Computed values

Calculations on the recoil ejection of Br from the surface of initially bare Cu(111), then modified (added Br: 1.5 per nm²) (kick along the outward normal to the Br atom, which has 3 Br-Cu bonds to the surface and is outermost, 0.66 nm² cell at 0 K) with r2SCAN molecular dynamics (remark: not checked against measurements) yield an outward kinetic energy of escaped bromine (estimated, 3.488 eV recoil) of 0.12 eV and an outward kinetic energy of escaped bromine (estimated, 4.802 eV recoil) of 1.48 eV.
Calculations on CH3F* → CH3* + F* on Al/Rh-terminated RhAl(110) with r2SCAN+rVV10//rev-vdW-DF2 (remark: not checked against measurements) yield a ΔE of reaction with adsorbates at infinite separation of -1.34 eV.
Calculations on the gas-phase reaction e + PHBr2 → PHBr + Br⁺ + 2e with ωB97M-V//ωB97X-D3(BJ) (remark: not checked against measurements) yield a thermochemical onset at 0 K of 14.35 eV.
With r2SCAN+rVV10, we obtain for the reaction Si-CH3 + HCl → Si-Cl + CH4 of one molecule with one Si-CH3 bond in organosilicate glass (SiCOH) in porous form (methyl:Si = 2:3, cell formula Si27C18O45H54) (for one representative 1.83 Å Si–C bond, attacked Si coordinated by 3 O and 1 C, leaving C by 3 H and 1 Si, at 110°, 110° and 112° to the breaking bond) (remark: this method missed its lab check on reaction energies; the glass is a bond-switching model) a ΔG_rxn (25 °C, gas-phase byproduct, each gas at 1 bar) of -0.92 eV, a ΔG_rxn (400 °C, gas-phase byproduct, each gas at 1 bar) of -0.87 eV and a ΔG_rxn (900 °C, gas-phase byproduct, each gas at 1 bar) of -0.78 eV.
With HSE06, we obtain for H interstitial near the interface of noncrystalline SiO2 on noncrystalline InGaZnO4 (model 2) (depth of 0.9 Å in amorphous SiO2 from interface 2, 1 O neighbor(s) in charge state +1, 1 Zn neighbor(s) in charge state -1) (remark: one site in one model; one charge is only metastable; its depth differs with its charge; this method missed its lab check) an Et − Ev (+1/-1), a-SiO2 of 4.22 eV and a separation between the amorphous SiO2 conduction-band edge and the +1/-1 trap level, EC − Et of 3.25 eV.
With PBE0-D3(BJ), we obtain for the gas-phase reaction Be(OMe)2 → Be(OMe) + OMe an initial-state Be-O bond length for the ligand that is lost of 1.407 Å, a Σ(Wiberg-Mayer bond orders) to the leaving ligand of 0.43, a relaxed stretching force constant of the bond being broken of 383 N/m, a total Bader charge of the departing ligand in the reactant complex of -0.86 e and an electronic dissociation energy to unrelaxed fragments of 502 kJ mol⁻¹.
Calculations on one Co atom on free-standing pristine monolayer 1H-WSe2, at 6% biaxial tension with r2SCAN+rVV10 (remark: this method missed its lab check; may not be converged) yield an energy at the top of the pass-through barrier, relative to the atom far from the sheet of -1.94 eV and a transition-state energy of through-layer migration, bulk cobalt as reference of 2.95 eV.
Calculations on the reaction AlCl3F* → AlCl3* + F* on Al-terminated Al3Ti(110) with rev-vdW-DF2 yield a length of the breaking Al-F bond in the transition state of 3.16 Å, an imaginary frequency of the transition state (magnitude, rigid slab) of 78 cm-1, a Q_ads^TS (Bader, net) of -2.20 e and a ZPVE correction to the forward barrier height of -0.01 eV.
With r2SCAN, we obtain for zinc blende Al0.75Sc0.25N with In on 8.33% of the cation sites (stress-free, one quasi-random Al32Sc12In4N48 cell) (remark: not checked against measurements) an a-axis length of 4.545 Å.
With DD-PBE0 on HSE06 geometries, we obtain for C on Si's site next to C on Si's site in β-Si3N4 in P63/m (charge -1, spin 1/2, about C1 symmetry, nucleus: Si with 4 N at 1.72 to 1.76 Å, 2.77 Å from the atom with the most spin) (remark: this charge is never the stable one; the isotropic part lacks core polarization) a ²⁹Si a_iso of -53.9 MHz and a silicon-29 dipolar hyperfine coupling constant (A∥ − A_iso)/2 of -3.31 MHz.
Calculations on a neutral Ni atom interacting with a neutral Bi atom in vacuum (lowest-energy electronic state found) with scalar-relativistic r2SCAN yield an energy of the next electron configuration found above the lowest at 0.8 Å separation of 0.27 eV, an energy of the next electron configuration found above the lowest at 0.9 Å separation of 0.66 eV, an energy of the next electron configuration found above the lowest at 1 Å separation of 0.50 eV, an energy of the next electron configuration found above the lowest at 1.1 Å separation of 0.86 eV, an energy of the next electron configuration found above the lowest at 1.2 Å separation of 0.04 eV and an energy of the next electron configuration found above the lowest at 1.3 Å separation of 0.67 eV.
With r2SCAN, we obtain for As_O in monoclinic ZrO2 in P2_1/c (charge -1, on the O site with 3 Zr at 2.05 to 2.16 Å, atom: O with 3 Zr at 2.09 to 2.20 Å and 1 O at 2.67 Å, 2.7 Å from the defect) a ground-state partial charge on oxygen from Bader analysis of -1.30 e and a Bader charge difference Δq of O (defective minus pristine crystal) of 0.00 e.
With r2SCAN, we obtain for Co diffusing interstitially in Ta2C in P-3m1 a Bader charge of Co in the lowest-energy configuration of -1.62 e, a m_Co, lowest-energy state of 0.96 μB, a ground-state relaxation volume of 14.1 Å3, a closest Co-Ta contact in the lowest-energy structure of 2.24 Å and a closest Co-C contact in the lowest-energy structure of 2.50 Å.
Calculations on slip by [001] on (110) in NiAl in Pm-3m (under 2% tensile biaxial strain in the plane) with LDA on r2SCAN geometries (remark: not checked against measurements) yield an unstable SFE with out-of-plane relaxation only of 1360 mJ/m².
With HSE06 on r2SCAN geometries, we obtain for an O atom (bonded to 3 In and 1 Zn; 3.20 Å from the defect) at an O vacancy holding two H (charge 0; as two H on metals; the missing O was bonded to 4 In; nearest metals In at 2.1 Å, In at 2.2 Å, In at 2.7 Å, In at 3.0 Å and In at 3.5 Å) in non-crystalline In-Zn oxide of metal composition In:Zn = 2:1 (remark: such values missed their lab check; a learned potential made the glass; the structure isn't a minimum in HSE06) a NQCC C_Q for ¹⁷O of -1.33 MHz.
Calculations on the gas-phase silylation Mo(N(CH3)2)4 + SiH4 → Mo(N(CH3)2)3(SiH3) + HN(CH3)2 with ωB97X-D3(BJ) (ωB97X-V for some structures) yield a S(TS) − S(separated reactants) at 298 K and 1 bar on the singlet spin surface of -154.1 J/(mol K) and a ΔZPVE from the separated reactants to the singlet TS of 0.8 kJ mol⁻¹.
Calculations on Cu(Me-amd) adsorbed on Al-terminated θ-CuAl2(001) (Me-amd: N,N'-dimethylacetamidinate) with rev-vdW-DF2 (remark: this method missed its lab check on binding energies; some starts fell apart, so it may be short-lived) yield an adsorption Gibbs free energy ΔG_ads(T, p) at T = 200 °C and p = 10 Pa, harmonic approximation of -2.84 eV, an adsorption Gibbs free energy ΔG_ads(T, p) at T = 300 °C and p = 10 Pa, harmonic approximation of -2.52 eV and an adsorption Gibbs free energy ΔG_ads(T, p) at T = 400 °C and p = 10 Pa, harmonic approximation of -2.22 eV.
With HSE06 ΔSCF on r2SCAN+rVV10 geometries, we obtain for a Cl atom (in Cl3Hf; bonded to Hf) of the adsorbed product of the step HfCl4 → HfCl3* + Cl* on pristine (010) facet of β-phase Ga2O3 (θ = 0.73 nm⁻²) (remark: its lab check passed, but had no case like this; the surface is metastable, as it has a lower form; the product may have lower forms) a Cl 2p3/2 binding energy (referenced to the vacuum level of the adsorbate-free surface, calibrated to one measured line) of 205.24 eV.
With ωB97X-D3(BJ), we obtain for gaseous AlF3(C2H4)⁺ (doublet, in loosely held pieces, cation of: (ethylene)trifluoroaluminium) a distance between the closest pair of aluminum and fluorine atoms of 1.614 Å and a distance between the closest pair of aluminum and carbon atoms of 3.426 Å.
With DD-RSH-CAM, we obtain for Nb_C in 4H-SiC in P6_3mc (lattice site of multiplicity 2 and Wyckoff letter a, bonded to 4 Si, bond lengths averaging 1.89 Å) (remark: less sure for a partly filled d or f shell) an ε(+3/+2) − Ev of 0.41 eV, an Ec − ε(+3/+2) of 2.93 eV, an ε(+2/+1) − Ev of 1.43 eV and an Ec − ε(+2/+1) of 1.90 eV.
With r2SCAN + T-matrix and Boltzmann transport, we obtain for Hf on Ga's site in zinc-blende GaP in F-43m (charge +1, no free-carrier scattering, 1e20 defects/cm³) (remark: this method missed its lab check on dopants that give free carriers; the defect's scattering is probably a little low) an average phonon-defect scattering rate at 0.5 THz due to force-constant changes only of 0.024 ns⁻¹, an average phonon-defect scattering rate at 1 THz due to force-constant changes only of 0.44 ns⁻¹, an average phonon-defect scattering rate at 1.5 THz due to force-constant changes only of 2.9 ns⁻¹, an average phonon-defect scattering rate at 2 THz due to force-constant changes only of 14 ns⁻¹ and an average phonon-defect scattering rate at 3 THz due to force-constant changes only of 59 ns⁻¹.
Calculations on the reaction SiHI3* → SiI3* + H* on Si-terminated C49-TiSi2(021) (axes a < c < b) with harmonic transition-state theory on RPBE//rev-vdW-DF2 yield a base-10 logarithm of the reactive sticking coefficient at 300 °C of -9.6.
Calculations on Se adsorbed on free-standing monolayer 1T-HfSe2 with r2SCAN+rVV10 (remark: depends on the cell's size; not checked against measurements) yield an uncharged defect formation energy with solid selenium as the reservoir of 1.04 eV, a formation energy of the neutral defect under Hf-rich conditions of 3.25 eV and a formation energy of the neutral defect under Se-rich conditions of 1.04 eV.
Calculations on Hf(NMe2)4 adsorbed on bare TiN(100) (coverage 0.86 per nm², intact) with rev-vdW-DF2 yield a d_min(Hf_ads-N_surf) of 2.31 Å.
With PBE0-D3(BJ)//ωB97X-D3(BJ), we obtain for the gas-phase dissociative electron attachment e⁻ + GeH(vinyl) → Ge(vinyl) + H⁻ (remark: not checked against measurements) a thermochemical onset at 0 K of 2.24 eV.
With harmonic transition-state theory on rev-vdW-DF2, we obtain for the reaction SiH2Cl2* → SiHCl2* + H* on Si-terminated CoSi2(111) precovered with 6.3 CH2CHCH2 per nm² (1.12 nm² of surface per periodic cell) (remark: this method missed its lab check on clean surfaces' barriers; the surface itself rearranges; an adsorbed state may be short-lived; the search may have missed a lower arrangement of the layer; the barrier may be too low, as DFT didn't follow the whole path; a lower path may have been missed) a log10 of the reverse rate coefficient in s⁻¹ per surface site at 300 °C, for unit coverages of the reacting species of 5.2.
With DD-r2SCAN, we obtain for Au_Hf in m-HfO2 (spin state with total moment 0 μB for defect charge -1 and 1 μB for defect charge -2) (remark: such values missed their lab check) a vertical emission energy for radiative electron capture at charge state -1 of 1.41 eV and a vertical excitation energy from the defect level to the CBM, initial charge state -2 of 4.23 eV.
Calculations on H2O on Ru(0001) precovered with 0.25 ML O in hcp sites, (2×2) cell (non-dissociative adsorption, θ = 0.99 nm⁻²) with RPBE (remark: not checked against measurements) yield an adsorption energy E_ads (negative = exothermic) of -0.38 eV.
Calculations on Sr-doped polar orthorhombic ZrO2 (Pca2₁) with Sr on 6.25% of cation sites, compensating vacancies on 3.12% of O sites, and the dopants filling adjacent cation planes normal to b in turn (unstressed, Zr30Sr2O62 simulation cell, polarization switching of 32 f.u. along the lowest unconstrained path identified) with HSE06 on r2SCAN+rVV10 geometries yield a calculated band gap (at the transition state) of 5.04 eV.
Calculations on Tc_C in cubic diamond (C) (charge-state-specific ground-state geometry) with DD-r2SCAN yield a one third of the trace of the isotropic elastic dipole tensor, Tr(P)/3, in the -1 charge state with the Fermi energy at the valence-band edge (positive if the defect expands the lattice) of 39.2 eV.
With r2SCAN+rVV10, we obtain for a free-standing (111) film of 5 cation layers cut from polar orthorhombic (Pca21) Hf0.5Zr0.5O2 (polar axis c, Hf and Zr in alternate planes, with 1 × (O added as a peroxide) on each face per 45 Å² cell) (remark: not checked against measurements) a mean bond length of peroxide O bound to 2 cations (at the polarization's negative face) of 2.21 Å and a mean Bader charge of peroxide O bound to 2 cations (at the polarization's negative face) of -0.67 e.
With RPBE on r2SCAN+rVV10 geometries, we obtain for a shorted capacitor of polar (Pca21) Hf0.5Zr0.5O2 (001) between CoSi2(110) electrodes (8 cation planes thick, ordered alloy, fluorite-type CoSi2 strained to fit the film, abrupt single-domain model, polarization counted from cubic fluorite) (remark: the same calculation in r2SCAN+rVV10 missed its lab check; includes any change in the interface's bonding) a ΔφBn on switching P from pointing toward the electrode to pointing away from it of -0.10 eV.